Calculated properties

We ran LAK on r2SCAN geometries on the nearest metal to an H on metal at an O vacancy holding two H (charge 0) in amorphous InGaZnO4 (cooled at 270 K/ps) (remark: such values missed their lab check; a learned potential made the glass; some sites include a lasting rearrangement of the glass) and found that its magnitude of the strongest ⁷¹Ga NMR quadrupolar coupling C_Q among 8 such Ga sites is 40.2 MHz and its standard deviation (1σ) of the magnitude of the ⁷¹Ga quadrupolar coupling constant C_Q over 8 sites where that atom is Ga is 11.6 MHz.